First-principles data

Within rSCAN, GeHf2O6 (C222) is found to have a calculated width of the largest electronic gap close to EF of 4.860 eV and a calculated E_gap (HOMO-LUMO) of 4.860 eV.